* monoclinic TeS2O8 in C2/m, hole carriers: r²SCAN + SOC (remark: The holes are so heavy that they may hop rather than move in bands, which the calculation assumes) thermoelectric power at 600 K and a carrier density of 1e+18 cm⁻³ 824 μV/K, thermoelectric power at 600 K and a carrier density of 1e+19 cm⁻³ 625 μV/K, thermoelectric power at 600 K and a carrier density of 1e+20 cm⁻³ 427 μV/K, thermoelectric power at 600 K and a carrier density of 1e+21 cm⁻³ 224 μV/K
* cubic Sc2(CO3)3 (scandium(III) carbonate) in I213, hole carriers: HSE06 + SOC (remark: The holes are so heavy that they may hop rather than move in bands, which the calculation assumes) thermoelectric power at 600 K and a carrier density of 1e+18 cm⁻³ 874 μV/K, thermoelectric power at 600 K and a carrier density of 1e+19 cm⁻³ 675 μV/K, thermoelectric power at 600 K and a carrier density of 1e+20 cm⁻³ 477 μV/K, thermoelectric power at 600 K and a carrier density of 1e+21 cm⁻³ 278 μV/K
* defect chalcopyrite HgAl2Se4, hole carriers: r²SCAN + SOC thermoelectric power at 600 K and a carrier density of 1e+18 cm⁻³ 760 μV/K, thermoelectric power at 600 K and a carrier density of 1e+19 cm⁻³ 562 μV/K, thermoelectric power at 600 K and a carrier density of 1e+20 cm⁻³ 366 μV/K, thermoelectric power at 600 K and a carrier density of 1e+21 cm⁻³ 183 μV/K
* orthorhombic SrIrIn4 in Pmma, hole carriers: r²SCAN + SOC (remark: The undoped crystal's own electrons and holes change the coefficient by 10 μV/K or more up to 10²¹ per cm³ at 300 K, up to 10²¹ at 600 K and up to 10²¹ at 900 K, and the second set's often at heavier doping and lower temperature too. Those values hang on the overlap, and on giving electrons and holes the same relaxation time. HSE06 gives these bands no gap) thermoelectric power at 600 K and a carrier density of 1e+18 cm⁻³ 3 μV/K, thermoelectric power at 600 K and a carrier density of 1e+19 cm⁻³ 3 μV/K, thermoelectric power at 600 K and a carrier density of 1e+20 cm⁻³ 3 μV/K, thermoelectric power at 600 K and a carrier density of 1e+21 cm⁻³ 2 μV/K
* trigonal Sr3Sc2TeO9 in P-3m1, n-type conduction: r²SCAN + SOC thermoelectric power at 600 K and a carrier density of 1e+18 cm⁻³ -727 μV/K, thermoelectric power at 600 K and a carrier density of 1e+19 cm⁻³ -529 μV/K, thermoelectric power at 600 K and a carrier density of 1e+20 cm⁻³ -335 μV/K, thermoelectric power at 600 K and a carrier density of 1e+21 cm⁻³ -154 μV/K
* Li2VO2(PO4) in Pna21, electrons: HSE06 + SOC (remark: The electrons are so heavy that they may hop rather than move in bands, which the calculation assumes) thermoelectric power at 600 K and a carrier density of 1e+18 cm⁻³ -795 μV/K, thermoelectric power at 600 K and a carrier density of 1e+19 cm⁻³ -596 μV/K, thermoelectric power at 600 K and a carrier density of 1e+20 cm⁻³ -398 μV/K, thermoelectric power at 600 K and a carrier density of 1e+21 cm⁻³ -198 μV/K
* tetragonal MgZrN2 in I41/amd, n-type conduction: r²SCAN + SOC (remark: The undoped crystal's own electrons and holes change the coefficient by 10 μV/K or more up to 10¹⁸ per cm³ at 900 K, and the second set's often at heavier doping and lower temperature too. Those values hang on the gap, and on giving electrons and holes the same relaxation time. r2SCAN usually makes a gap too narrow. HSE06 gives these bands a gap of 1.57 eV) thermoelectric power at 600 K and a carrier density of 1e+18 cm⁻³ -464 μV/K, thermoelectric power at 600 K and a carrier density of 1e+19 cm⁻³ -269 μV/K, thermoelectric power at 600 K and a carrier density of 1e+20 cm⁻³ -104 μV/K
* tetragonal SrAlGeF in P4/nmm, n-type conduction: r²SCAN + SOC (remark: The undoped crystal's own electrons and holes change the coefficient by 10 μV/K or more up to 10²⁰ per cm³ at 300 K, up to 10²⁰ at 600 K and up to 10²⁰ at 900 K, and the second set's often at heavier doping and lower temperature too. Those values, of which some even have their sign reversed, hang on the overlap, and on giving electrons and holes the same relaxation time. r2SCAN can close a real gap. HSE06 gives these bands no gap) thermoelectric power at 600 K and a carrier density of 1e+18 cm⁻³ 52 μV/K, thermoelectric power at 600 K and a carrier density of 1e+19 cm⁻³ 49 μV/K, thermoelectric power at 600 K and a carrier density of 1e+20 cm⁻³ 13 μV/K, thermoelectric power at 600 K and a carrier density of 1e+21 cm⁻³ -49 μV/K
* Pd5InP in P4/mmm, holes: r²SCAN + SOC (remark: The undoped crystal's own electrons and holes change the coefficient by 10 μV/K or more up to 10²¹ per cm³ at 300 K, up to 10²¹ at 600 K and up to 10²¹ at 900 K, and the second set's often at heavier doping and lower temperature too. Those values, of which some even have their sign reversed, hang on the overlap, and on giving electrons and holes the same relaxation time. r2SCAN can close a real gap) thermoelectric power at 600 K and a carrier density of 1e+18 cm⁻³ -3 μV/K, thermoelectric power at 600 K and a carrier density of 1e+19 cm⁻³ -3 μV/K, thermoelectric power at 600 K and a carrier density of 1e+20 cm⁻³ -3 μV/K, thermoelectric power at 600 K and a carrier density of 1e+21 cm⁻³ 0 μV/K
* trigonal CuInP2Se6 (copper indium phosphorus selenide) in P-31c, hole carriers: r²SCAN + SOC (remark: The undoped crystal's own electrons and holes change the coefficient by 10 μV/K or more up to 10¹⁹ per cm³ at 600 K and up to 10²⁰ at 900 K, and the second set's often at heavier doping and lower temperature too. Those values, of which some even have their sign reversed, hang on the gap, and on giving electrons and holes the same relaxation time. r2SCAN usually makes a gap too narrow. HSE06 gives these bands a gap of 1.22 eV) thermoelectric power at 600 K and a carrier density of 1e+18 cm⁻³ -270 μV/K, thermoelectric power at 600 K and a carrier density of 1e+19 cm⁻³ 503 μV/K, thermoelectric power at 600 K and a carrier density of 1e+20 cm⁻³ 379 μV/K, thermoelectric power at 600 K and a carrier density of 1e+21 cm⁻³ 185 μV/K
* tetragonal BaPd2P2 in P4/mmm, n-type conduction: r²SCAN + SOC (remark: The undoped crystal's own electrons and holes change the coefficient by 10 μV/K or more up to 10²¹ per cm³ at 300 K, up to 10²¹ at 600 K and up to 10²¹ at 900 K, and the second set's often at heavier doping and lower temperature too. Those values hang on the overlap, and on giving electrons and holes the same relaxation time. r2SCAN can close a real gap) thermoelectric power at 600 K and a carrier density of 1e+18 cm⁻³ -4 μV/K, thermoelectric power at 600 K and a carrier density of 1e+19 cm⁻³ -4 μV/K, thermoelectric power at 600 K and a carrier density of 1e+20 cm⁻³ -4 μV/K, thermoelectric power at 600 K and a carrier density of 1e+21 cm⁻³ -1 μV/K
* Ag2GeTe2S in Cmc21, electrons: HSE06 + SOC thermoelectric power at 600 K and a carrier density of 1e+18 cm⁻³ -367 μV/K, thermoelectric power at 600 K and a carrier density of 1e+19 cm⁻³ -199 μV/K, thermoelectric power at 600 K and a carrier density of 1e+20 cm⁻³ -132 μV/K, thermoelectric power at 600 K and a carrier density of 1e+21 cm⁻³ -74 μV/K
* orthorhombic SrTiO3 (strontium titanium trioxide) in Imma, n-type conduction: HSE06 + SOC thermoelectric power at 600 K and a carrier density of 1e+18 cm⁻³ -698 μV/K, thermoelectric power at 600 K and a carrier density of 1e+19 cm⁻³ -500 μV/K, thermoelectric power at 600 K and a carrier density of 1e+20 cm⁻³ -306 μV/K, thermoelectric power at 600 K and a carrier density of 1e+21 cm⁻³ -132 μV/K
* AgAlSe2 in P-4m2, electrons: r²SCAN + SOC thermoelectric power at 600 K and a carrier density of 1e+18 cm⁻³ -356 μV/K, thermoelectric power at 600 K and a carrier density of 1e+19 cm⁻³ -173 μV/K, thermoelectric power at 600 K and a carrier density of 1e+20 cm⁻³ -54 μV/K
* MgAl2Cl8 in C2/c, electrons: HSE06 + SOC thermoelectric power at 600 K and a carrier density of 1e+18 cm⁻³ -482 μV/K, thermoelectric power at 600 K and a carrier density of 1e+19 cm⁻³ -287 μV/K, thermoelectric power at 600 K and a carrier density of 1e+20 cm⁻³ -117 μV/K
* monoclinic C12H6Li2O4 (dilithium naphthalenedicarboxylate) in P21/c, n-type conduction: HSE06 + SOC thermoelectric power at 600 K and a carrier density of 1e+18 cm⁻³ -745 μV/K, thermoelectric power at 600 K and a carrier density of 1e+19 cm⁻³ -546 μV/K, thermoelectric power at 600 K and a carrier density of 1e+20 cm⁻³ -348 μV/K, thermoelectric power at 600 K and a carrier density of 1e+21 cm⁻³ -149 μV/K
* monoclinic Ag2GeF6 (silver hexafluorogermanate) in P21/c, hole carriers: r²SCAN + SOC (remark: The holes are so heavy that they may hop rather than move in bands, which the calculation assumes) thermoelectric power at 600 K and a carrier density of 1e+18 cm⁻³ 895 μV/K, thermoelectric power at 600 K and a carrier density of 1e+19 cm⁻³ 696 μV/K, thermoelectric power at 600 K and a carrier density of 1e+20 cm⁻³ 498 μV/K, thermoelectric power at 600 K and a carrier density of 1e+21 cm⁻³ 300 μV/K
* trigonal SrAs2O6 in P-31m, hole carriers: r²SCAN + SOC (remark: The holes are so heavy that they may hop rather than move in bands, which the calculation assumes) thermoelectric power at 600 K and a carrier density of 1e+18 cm⁻³ 886 μV/K, thermoelectric power at 600 K and a carrier density of 1e+19 cm⁻³ 688 μV/K, thermoelectric power at 600 K and a carrier density of 1e+20 cm⁻³ 489 μV/K, thermoelectric power at 600 K and a carrier density of 1e+21 cm⁻³ 290 μV/K
* rhombohedral RbLaS2 in R-3m, hole carriers: HSE06 + SOC thermoelectric power at 600 K and a carrier density of 1e+18 cm⁻³ 762 μV/K, thermoelectric power at 600 K and a carrier density of 1e+19 cm⁻³ 564 μV/K, thermoelectric power at 600 K and a carrier density of 1e+20 cm⁻³ 372 μV/K, thermoelectric power at 600 K and a carrier density of 1e+21 cm⁻³ 205 μV/K
* tetragonal thallium indium telluride in I4/mcm, n-type conduction: HSE06 + SOC thermoelectric power at 600 K and a carrier density of 1e+18 cm⁻³ -583 μV/K, thermoelectric power at 600 K and a carrier density of 1e+19 cm⁻³ -386 μV/K, thermoelectric power at 600 K and a carrier density of 1e+20 cm⁻³ -200 μV/K, thermoelectric power at 600 K and a carrier density of 1e+21 cm⁻³ -60 μV/K
* trigonal ZnO (zinc monoxide) in P3m1, n-type conduction: HSE06 + SOC thermoelectric power at 600 K and a carrier density of 1e+19 cm⁻³ -214 μV/K, thermoelectric power at 600 K and a carrier density of 1e+20 cm⁻³ -75 μV/K
* rhombohedral Ca2NCl (calcium nitride chloride) in R-3m, n-type conduction: r²SCAN + SOC thermoelectric power at 600 K and a carrier density of 1e+18 cm⁻³ -629 μV/K, thermoelectric power at 600 K and a carrier density of 1e+19 cm⁻³ -431 μV/K, thermoelectric power at 600 K and a carrier density of 1e+20 cm⁻³ -238 μV/K, thermoelectric power at 600 K and a carrier density of 1e+21 cm⁻³ -83 μV/K
* cubic CaSc2O4 (calcium scandium oxide) in Fd-3m, n-type conduction: r²SCAN + SOC thermoelectric power at 600 K and a carrier density of 1e+18 cm⁻³ -632 μV/K, thermoelectric power at 600 K and a carrier density of 1e+19 cm⁻³ -434 μV/K, thermoelectric power at 600 K and a carrier density of 1e+20 cm⁻³ -242 μV/K, thermoelectric power at 600 K and a carrier density of 1e+21 cm⁻³ -87 μV/K
* YSc3O6 in Ia-3, holes: HSE06 + SOC thermoelectric power at 600 K and a carrier density of 1e+18 cm⁻³ 784 μV/K, thermoelectric power at 600 K and a carrier density of 1e+19 cm⁻³ 586 μV/K, thermoelectric power at 600 K and a carrier density of 1e+20 cm⁻³ 387 μV/K, thermoelectric power at 600 K and a carrier density of 1e+21 cm⁻³ 188 μV/K